Calculated properties

* diamond cubic elemental silicon, Sb(Si)–Cl(i) center, total magnetic moment 1 μB for q = +1 and 0 μB for q = 0, metastable configuration at q = 0: r2SCAN + one-dimensional multiphonon theory with HSE06 coupling (remark: one charge is never the lowest (negative U); the pair isn't bound at some charges; one vibration describes it poorly; from an extrapolated curve; other routes probably dominate; near or past the s-wave limit, so it only shows fast capture; such values missed their lab check badly, and real capture can be far faster) σn (direct multiphonon, 300 K, q = +1) 2.5e-13 cm²
* diamond-cubic Ge (Fd-3m), Ga on Ge's site next to a vacancy of Ge, net spin 1 μB at charge -2 and 0 μB at charge -3: DD-r2SCAN + one-dimensional multiphonon theory with HSE06 coupling (remark: depends on the cell's size; other routes probably dominate; such values missed their lab check badly, and real capture can be far faster) σn (direct multiphonon, 300 K, q = -2) 5.7e-17 cm²
* 4H-carborundum, point defect Ca(Si), quasi-cubic Si site, spin moment 1 μB in charge state -1 and 0 μB in charge state -2: HSE06 + one-dimensional multiphonon theory (remark: from an extrapolated curve; other routes probably dominate; depends on where the coupling is taken; such values missed their lab check badly, and real capture can be far faster) direct multiphonon-emission cross section for valence-band hole capture at room temperature, q = -2 7.2e-19 cm², direct multiphonon-emission cross section for valence-band hole capture at 150 K, q = -2 6.7e-19 cm², direct multiphonon-emission cross section for valence-band hole capture at 450 K, q = -2 1.4e-18 cm², hole capture coefficient Cp at room temperature by direct multiphonon capture, initial charge state -2 6.5e-12 cm³/s, apparent activation energy Eσ for hole capture at charge -2, from the cross-section near 300 K 0.03 eV
* monoclinic zirconium(IV) oxide (P21/c, monoclinic), point defect W(Zr), spin magnetic moments of 2 and 3 μB in charge states 0 and -1, respectively: r2SCAN + one-dimensional multiphonon theory with HSE06 coupling (remark: from an extrapolated curve; other routes probably dominate; such values missed their lab check badly, and real capture can be far faster) σn (direct multiphonon, 300 K, q = 0) 1.4e-20 cm²